Calculated properties

HSE gives Nb3MoAl4 in I4mm a formation energy of -0.23 eV/atom.
GGA-PBEsol gives a (100) slab of Hf2Ti4In3 in C2/m (13.8 Å thin film) a calculated band gap of 0.00 eV.
HSE predicts that Cu3AgHg2Si2Se4Te4 in C2 has a calculated band gap of 1.00 eV.
GGA-PBEsol predicts that a (110) slab of MnP-type VS (4.1 Å thin film) has a surface energy of 1.40 J/m2.
GGA-PBEsol gives a neutral missing Sc atom (site 1 of 2) in ScInGaN3 in P3m1 (relative to the pure elements, supercell of 36 atoms) a formation energy of 10.05 eV.
HSE gives the (10-10) surface of Sc3RhAl3Sn2 in P-62m (12.0 Å film) a density of states within about 0.2 eV of the Fermi level of 0.326 states/eV per atom.
DFT-LDA predicts that Co2Al5 in P63/mmc has a density of states within about 0.4 eV of the Fermi level of 0.281 states/eV per atom.
HISS gives the (110) surface of RuIr3 in P4/mmm (3.8 Å film) a density of states within about 0.2 eV of the Fermi level of 1.083 states/eV per atom.
r²SCAN predicts that a (11-20) slab of MgYbGa4 in P-6m2 (6.5 Å thin film) has a calculated band gap of 0.00 eV.
PBEsol+DMFT predicts that a (10-10) slab of Sc6MnAs2 in P-62m (6.2 Å thin film) has a calculated band gap of 0.00 eV.
HSE gives the (101) surface of Ba4AgIn in P4/mmm (15.9 Å film) a work function of 2.26 eV.
MS-B86bl predicts that Hf2Ti2P5 in C2/m has a volume of 18.2 Å³/atom.
r²SCAN predicts that a neutral Mg vacancy (site 1 of 3) in Mg2ZrPt3 in P-3m1 (36-atom cell, from the pure elements) has a formation energy of 2.87 eV.
HSE predicts that a neutral N interstitial in La2PdAgGe2 in P-6m2 (24-atom cell) has a density of states within about 0.4 eV of the Fermi level of 0.422 states/eV per atom.
GGA-PBEsol predicts that the (100) surface of HfGeO4 in I41/amd (10.0 Å film) has a surface energy of 0.91 J/m2.
HSE12s gives the (100) surface of CsCu2Cl2I in P21/m (14.1 Å film) a calculated band gap of 3.79 eV.
r²SCAN+rVV10 predicts that a neutral missing Sr atom (site 1 of 2) in Sr3Fe2GaO9 in P-3m1 (cell size N_atoms = 45) has a density of states within about 0.4 eV of the Fermi level of 0.223 states/eV per atom, a spin polarisation near the Fermi level of -6.56 %, a net spin moment of the cell of 19.78 μB and a largest spin moment on one atom of 2.712 μB.
WC gives a (101) slab of LaNi4Zn2 in I4/mmm (11.7 Å thin film) a calculated band gap of 0.00 eV.
r²SCAN+rVV10 predicts that a (110) slab of Hf2Au3Cu in P4mm (9.8 Å thin film) has a work function of 4.54 eV.
HSE predicts that a neutral missing In atom in ZnInF5 in C2/c (relative to the pure elements, supercell of 28 atoms) (remark: doubtful: it includes the strain energy of another functional's geometry) has a formation energy of 14.21 eV.
r²SCAN predicts that the (110) surface of NiAg8 in I4/mmm (6.0 Å film) has a work function of 4.27 eV.
r²SCAN+SOC gives Pt substituting for Ru in SrRuIrSi2 in I-4m2 (1 of 5 replaced) a density of states within about 0.4 eV of the Fermi level of 0.335 states/eV per atom.
HSE predicts that Pd substituting for Cu in CoAuCuSn3 in P-3m1 (1 of 6 replaced) has a density of states within about 0.4 eV of the Fermi level of 0.375 states/eV per atom.
r²SCAN gives RbAu2PSe4 in I222 a volume of 29.7 Å³/atom.